{"compound": "zinc-blende GaP", "space_group": "F-43m", "system": "Zn on Ga's site next to interstitial H, charge 0, atom: P with 1 Zn at 2.29 Å and 3 Ga at 2.34 to 2.35 Å, 2.3 Å from the defect", "method": "r2SCAN ΔSCF", "remark": "such values missed their lab check, which had only other elements; one k-point can split like atoms by about 0.3 eV", "P 2p XPS chemical shift relative to the defect-free host [eV]": -0.21, "initial-state contribution to the P 2p core-level shift relative to the perfect crystal [eV]": -0.25, "core-hole screening component of the phosphorus 2p XPS chemical shift vs. the defect-free crystal [eV]": 0.04}